DFT results

formula, symmetry, system, theory, remark, result
Sr2PbO2S2, C2/m, -, HSE12s, -, calculated lowest direct band-gap energy E_dir 2.429 eV
HfPd7, Fm-3m, at 3 GPa, r²SCAN, -, density of states within about 0.2 eV of the Fermi energy 0.795 states/eV per atom; polycrystalline shear modulus in the Voigt-Reuss-Hill approximation 68.25 GPa; polycrystalline Young's modulus (Hill) 184.4 GPa; C11 253.8 GPa; C12 181.6 GPa; C44 104.3 GPa
InGaMgO4, R3m, -, GGA-PBEsol, -, atomic volume 12 Å3/atom
Hf₂Sr₃S₇, No. 139, on the lattice of Ba3Hf2S7, SCAN+rVV10, -, directional harmonic mean hole mass ⟨1/mh*⟩⁻¹ 0.793 m_0
Y3Si, R-3m, -, r²SCAN, -, atomic volume 30 Å3/atom
MoPt₂S₆, No. 12, -, r2SCAN-L, doubtful: it includes the strain energy of another functional's geometry, formation enthalpy -0.4 eV/atom
In₂YNaBr₆, No. 146, -, PET-OMat-S (machine-learned potential), without LO-TO splitting, maximum zone-center phonon frequency (no LO-TO splitting) 175 cm^-1
Ni2In-type SrF₂, -, -, r2SCAN-L, -, median of the energy distribution of optical transitions 13.43 eV